First-principles data

| formula | case | method | remark | result |
|---|---|---|---|---|
| β-Si3N4(0001) with respective NH2 and NH surface densities of 6.0 and 6.0 nm⁻² | reaction Ta-N-H* + Ti(NMe2)4 → Ta-N-Ti(NMe2)3* + HNMe2 (next cycle's ligand exchange; following N-H* + TaCl5 → N-TaCl4* + HCl and then N-TaCl4* + NH3 → N-TaCl3(NH2)* + HCl and then N-TaCl3(NH2)* + NH3 → N-TaCl2(NH2)2* + HCl and then N-TaCl2(NH2)2* + NH3 → N-TaCl(NH2)3* + HCl and then N-TaCl(NH2)3* + NH3 → N-Ta(NH2)4* + HCl; the grafted Ta is bonded to one NH of the surface), cell area 1.50 nm² | RPBE//r²SCAN+rVV10 | r2SCAN+rVV10 missed its lab check on barriers; a lower path may exist; other bonds change too | activation barrier (largest rise from a minimum to a saddle) 1.25 eV; transition-state energy (relative to the separated reactants) 1.79 eV; reverse barrier (from the adsorbed products) 0.56 eV; overall barrier (largest rise from any state to a later one, desorption included) 1.79 eV |
| α-cristobalite SiO2(101) at a hydroxyl coverage of 4.9 nm⁻² (one OH per silanol Si) | reaction La-O-H* + LaCp3 → La-O-La(C5H5)2* + CpH (next cycle's ligand exchange; following O-H* + LaCp3 → O-La(C5H5)2* + CpH and then O-La(C5H5)2* + H2O → O-La(C5H5)(OH)* + CpH and then O-La(C5H5)(OH)* + H2O → O-La(OH)2* + CpH; the grafted La is bonded to two O and two OH of the surface), cell area 1.63 nm² | r²SCAN+rVV10 | this method missed its lab check on barriers; a higher saddle may lie on the way; the reference surface relaxed to a lower form; the starting fragment isn't quite the equation's | activation barrier (from the adsorbed state) 0.95 eV; transition-state energy (relative to the separated reactants) -0.77 eV; reverse barrier (from the adsorbed products) 0.53 eV |